Computed values

PBEsol predicts that (Li, Si)-codoped w-AlN with Li on 8.33% and Si on 16.7% of cation sites (fully relaxed, one Al36Si8Li4N48 SQS, uniform switching through the layered hexagonal (P6_3/mmc) structure) (remark: the same calculation in r2SCAN+rVV10 missed its lab check; real films switch at far lower fields) has an E_c,int from the path's maximum slope, forward direction of 30.5 MV/cm and a backward intrinsic coercive field (maximum-slope estimate from the switching path) of 29.6 MV/cm.
rev-vdW-DF2 gives the elementary step SiH2I2* → SiH2I* + I* on CoSi(100) (Co/Si termination, Si precoverage 13.7 nm⁻²) (A = 1.17 nm²) (remark: this method missed its lab check on clean surfaces' barriers; it binds differently on the clean surface) a transition-state energy relative to that on the clean surface, both referenced to the gas phase of 2.06 eV.
r2SCAN+rVV10 gives the etch step (*O)3Si(OH) + HF(g) + NH3(g) → (*O)2SiF(OH) + *OH + NH3(g) (HF breaking the Si-O back bond, with NH3 as the proton's relay) on amorphous SiO2 surface bearing 1.4 free OH groups per square nanometer (scission of the 1.66 Å bond at the Si with starting Si-O bonds of 1.62, 1.63, 1.65 and 1.66 Å, in-plane cell area 1.45 nm²) (remark: one patch of a glass that a learned potential made; one site of one small amorphous model; other bonds change too; the surface is metastable, as it has a lower form) a ΔE_ZPE (separated reactants → separated products) of 0.12 eV.
r2SCAN predicts that bcc Mo symmetric tilt Σ9 (114)/[1-10] GB with V solute (Mo substitutional site, 2.9 Å off the boundary plane, 1 solute/0.84 nm²) (remark: this method missed its lab check) has a ΔE_seg (bulk Mo substitutional reference, negative = exothermic segregation) of 0.07 eV.
r2SCAN+rVV10 predicts that the reaction OH* + AcOH → OAc* + H2O (surface group's replacement) on OH-covered bixbyite In2O3(111), bridging OH site density 3.4 per nm² (surface supercell of 1.78 nm²) (remark: not checked against measurements; a more strongly bound state lies off this path) has an adsorption energy prior to reaction, negative for binding of -0.77 eV.
r2SCAN gives a Zn atom (bonded to 3 O and 1 H; to 4 O without the defect; 1.68 Å from the defect) at interstitial H (charge -1; as H on metal; nearest metals Zn at 1.7 Å, Zn at 1.7 Å, Zn at 2.6 Å, In at 2.6 Å and In at 3.3 Å) in non-crystalline In-Zn oxide of metal composition In:Zn = 1:5 (remark: such values missed their lab check; a learned potential made the glass; usually not the lowest form at this charge) a ⁶⁷Zn NQCC (C_Q) of 10.3 MHz and an electric-field-gradient (EFG) asymmetry η of 0.36.
HSE06 predicts that the complex formed by a F vacancy and a Na-on-Ca substitution in cubic CaF2 (lowest-energy configuration for each charge state) (remark: not checked against measurements) has a charge-state transition level (0/-) referenced to the VBM of 8.28 eV, a pressure derivative of the (0/-1) level position above the valence-band maximum of 37 meV/GPa and a pressure coefficient of the depth of the (0/-1) charge transition level below the conduction band edge of 39 meV/GPa.
r2SCAN predicts that He trapped at a vacancy of N in MoN in Pnma (He next to 4 Mo and 3 N) has a shortest He-Mo interatomic distance of 1.94 Å, a shortest He-N interatomic distance of 2.12 Å and a He–vacancy distance (vacancy on the nearest ideal N site) of 1.06 Å.
HSE06 on r2SCAN geometries predicts that an In atom (bonded to 6 O; 3.92 Å from the defect) at an O vacancy (charge +2; the missing O was bonded to 2 In and 1 Ga; nearest metals Ga at 2.3 Å, In at 2.5 Å, In at 2.5 Å, Ga at 2.6 Å and In at 2.9 Å) in amorphous In-Ga oxide (In:Ga = 3:1) (remark: such values missed their lab check, which had only other elements; a learned potential made the glass) has a ¹¹⁵In NQCC (C_Q) of -187 MHz.
PBEsol gives the band of the up-and-down vibration of H bonded to three Ru (one mode per cell) at the reacting site before the step NMe2* + H* → HNMe2 (earlier: HNMe2 dissociates at a bond to H) on bare Ru(0001) surface (simulation cell of 1.0 nm²) (remark: not checked against measurements) an IR intensity per cell with the field normal to the surface of 0.1 km/mol.
r2SCAN gives an O atom (bonded to 3 In and 1 Zn; 2.97 Å from the defect) at interstitial H (charge -1; as a hydroxyl; nearest metals In at 2.4 Å, In at 2.5 Å, In at 2.6 Å, Zn at 2.6 Å and In at 2.9 Å) in non-crystalline In-Zn oxide of metal composition In:Zn = 2:1 (remark: such values missed their lab check; a learned potential made the glass; the structure isn't a minimum in HSE06; it may ionize in a larger cell; metals trap two of the electrons, and in HSE06 such forms are almost never as stable as charge +1; includes a lasting rearrangement of the glass; the sign means little, as η is near 1) a ¹⁷O quadrupole coupling constant (C_Q) of 1.74 MHz and an electric-field-gradient (EFG) asymmetry η of 0.92.
PBEsol on HSE06 geometries gives an Ir interstitial in wurtzite GaN in P63mc (q = +2, S = 1/2, approximate Cs symmetry) (remark: this charge is never the stable one) a net spin magnetization summed over all Ga sites of 0.06 electrons, a net spin magnetization summed over all Ir sites of 0.46 electrons and a net spin magnetization summed over all N sites of 0.49 electrons.
ωB97X-D3(BJ) predicts that the product complex of the gas-phase abstraction Ru(dmbd)(CO)3 + O → Ru(CH3C(CH2)C(CH2)CH2)(CO)3 + OH (triplet; dmbd: 2,3-dimethylbutadiene) has an entropy with respect to the infinitely separated reactants (298 K, 1 bar) of -98.8 J/(mol K), a Ru–O bond length (additional bond between the reactants) of 2.02 Å, an order of the additional ruthenium-oxygen bond between the two reacting species from Mayer analysis of 0.82, a net Hirshfeld charge on the first reactant moiety of 0.43 e and a fragment spin population of reactant 1 of 1.93.
PBEsol gives randomly distributed substitutional Co on Cu sites in CuAl2 in I4/mcm (36% of Cu sites, equivalent to 11.9 per 100 total lattice sites) a shortest Co–Co distance of 2.37 Å, a smallest separation between any cobalt atom and its nearest copper neighbour of 2.36 Å, a smallest separation between any cobalt atom and its nearest aluminum neighbour of 2.40 Å, a shortest Cu–Cu distance of 2.32 Å, a smallest separation between any copper atom and its nearest aluminum neighbour of 2.45 Å and a shortest Al–Al distance of 2.64 Å.
ωB97X-D3(BJ) predicts that the reactant complex of the gas-phase protolysis WH2Cp2 + CH3C(O)OH → WH(CH3C(O)O)Cp2 + H2 (spin singlet) has a distance between the W and H atoms whose bond is broken in the reaction of 1.71 Å, a Mayer bond order for the tungsten–hydrogen bond that undergoes cleavage in the reaction of 0.88, a distance between the H and O atoms whose bond is broken in the reaction of 0.99 Å, a Mayer bond order for the hydrogen–oxygen bond that undergoes cleavage in the reaction of 0.89, a d(W–O) for the bond formed by the reaction of 3.70 Å and a Mayer bond order of the new W–O bond made by the reaction of 0.00.
spin-polarized r2SCAN+rVV10 on geometries relaxed without spin predicts that a w-Al0.67Sc0.33N(0001) capacitor (Pt(111) electrodes, shorted, V = 0) (8 cation planes, ordered alloy with zigzag chains of the minority cation, fcc Pt strained to the film, abrupt single-domain model, first metal plane of the top electrode replaced by Ti, polarization pointing away from the top interface) (remark: the same calculation in HSE06 missed its lab check; an electrode reconstructed) has a Schottky barrier for electrons Φ_Bn (P away from the contact) of 0.54 eV, an electron injection barrier at the electrode to which the polarization points of 2.28 eV, a φ_Bp at the interface where P points from the electrode into the film of 2.87 eV and a p-type Schottky barrier with polarisation pointing towards the interface of 1.14 eV.